Formula & Symmetry & Case & Method & Remark & Result \\
\hline
Zr3Pd4Sb4 & P1 & neutral Zr vacancy (11-fold site), 33-atom cell, from the pure elements & MACE-MPA-0 (machine-learned potential) & - & E$_{f}$ 2.3 eV \\
NaLuRuH$_{6}$ & F$\bar{4}$3m, no. 216 & hafnium substituting for lutetium (Hf$_{Lu}$), 1 of 4 replaced & r2SCAN & doubtful: the moment doesn't fit the electron count, so bands are partly filled on this k-mesh & net spin magnetisation per cell 0.555 Bohr magnetons; maximum site-projected spin moment 0.082 Bohr magnetons \\
PbSnTe$_{2}$ & - & (11$\bar{2}$0) thin film, approx. thickness: 9 Å, orientation: {110} (parent cubic basis), substitution: S for outermost Te & rev-vdW-DF2 & - & CBM depth below vacuum 3.7 eV \\
Co2PtNi2Al5 & P4/mmm & (101) surface, 5.5 Å film & PBEsol & - & density of electronic states g(E) within roughly 0.2 eV on either side of the Fermi level 0.682 states/eV per atom; spin polarization near the Fermi level -22.01 %; maximum site-projected spin moment 1.187 Bohr magnetons \\
PtPd4Bi & C2/m & (100) surface, 9.3 Å film & MS0 & - & work function φ 4.8 eV \\
Sc$_{4}$ZrZn(1 1 0) slab & P4/mmm, no. 123 & film thickness 6.8 Å & HSE06 & - & calculated band gap 0.0 eV \\
Ga4Al2P3Sb3 & Pm & Si substituting for Ga (next to 1 P and 3 Sb), 1 in 8 & LDA & doubtful: it includes the strain energy of another functional's geometry & substitution energy 0.9 eV \\
Rb$_{2}$ThAg$_{2}$Se$_{4}$ & C2/m, no. 12 & neutral selenium-on-silver antisite (Se$_{Ag}$), 27-atom host supercell, chemical potentials taken from the elemental phases & PBEsol & - & E$_{f}$ 1.1 eV \\
Rb$_{2}$CaZn$_{2}$Se$_{4}$(0 1 0) slab & C2/m, no. 12 & film thickness 4.1 Å & HISS & - & calculated band gap 3.5 eV \\
Ti$_{5}$GeSi$_{2}$ & Fmmm, no. 69 & tin substituting for silicon (Sn$_{Si}$), 1 of 8 replaced & r2SCAN & - & substitution energy 1.9 eV \\
CrRh(1 1 0) slab & P4/mmm, no. 123 & film thickness 7.4 Å & HISS & - & net magnetic moment μ 1.9 μB per atom \\
Sr$_{4}$MgZnSb$_{4}$ & Cm, no. 8 & - & PET-MAD-S 1.6+D3(BJ) (machine-learned potential) & - & G$_{Hill}$ 22.25 GPa; Young's modulus (Voigt–Reuss–Hill average) 54.97 GPa; frequency of the highest optical mode at Γ in the computed cell 270.8 cm⁻¹; alloy formation enthalpy from the Cmc21 parent compounds Sr$_{2}$MgSb$_{2}$ and Sr$_{2}$ZnSb$_{2}$ 2.883 meV per atom; ν$_{H}$ 0.235; v$_{L}$ (polycrystal) 3.670 km/s \\